Calculated properties

| compound | symmetry | case | method | remark | result |
|---|---|---|---|---|---|
| Ta2Co3Si | P63/mmc | (21-30) surface | r2SCAN meta-GGA | - | E_surf 2.95 J m-2 |
| (110)-oriented RuRe₃Ti₅ surface | No. 107 | - | PET-MAD, on structures that it relaxed and DFT didn't | on (110), C next to Re and Ti, H to Re, Ru and Ti | dissociative adsorption energy of CH₄ with fragments on neighboring sites, relaxed and evaluated with a machine-learned potential -1.73 eV |
| Na₂LiAl₂P₃O₁₂ | No. 142 | - | r2SCAN meta-GGA | - | heat of formation -2.70 eV per atom |
| CoBa₂SbO₆ | No. 38 | - | r²SCAN+U | - | net magnetization 0.00 μB/atom |
| (111)-oriented CuPt₆Te surface | No. 225 | - | r²SCAN+rVV10 | - | E_surf 1.20 J m-2 |
| molybdenum trioxide | No. 189 | H interstitial defect (Hᵢ) | the study of a defect in HSE06 (with r²SCAN's lattice and size correction) | - | interstitial H donor level below the CBM (HSE06) 0.46 eV; HSE06 acceptor ionisation energy of the defect, measured from the top of the valence band 2.91 eV; ionisation energy of the defect's deepest level with respect to the nearer band edge (HSE06) 0.46 eV; H⁺ interstitial formation energy at the valence band edge with respect to gas-phase H₂ (HSE06 hybrid functional) -2.58 eV |
| lutetium oxyhydroxide | No. 31 | - | r2SCAN meta-GGA | - | crystal elongation from the Wulff construction 1.08; degree of flatness of the equilibrium particle shape 1.64; area fraction of the dominant facet family in the Wulff shape 30 %; area-weighted mean surface energy from the Wulff construction 1.03 J m-2 |
| AlW₂B₂ | No. 127 | neutral Al-site vacancy (V_Al) | r2SCAN meta-GGA | - | change in net magnetic moment per vacancy 0.00 μ_B |
| HgLi₂SiO₄ | No. 62 | - | r2SCAN meta-GGA | - | volume per atom 11.3 A^3/atom |
| zinc-blende magnesium selenide | No. 216 | Li substituting for Mg (Li_Mg) | the study of a defect (r²SCAN+rVV10, against HSE06's band edges, with one trapped carrier's self-interaction removed) | - | energy of formation of the defect with the Fermi energy at the gap centre, in the growth limit that favours it 0.38 eV |
| BeIn2S4 | I-4 | - | r²SCAN+rVV10 | - | heat of formation -0.86 eV per atom |
| Sc₂Cu₂O₅ | No. 33 | - | DFT (PBEsol) | - | net magnetization 0.00 μB/atom |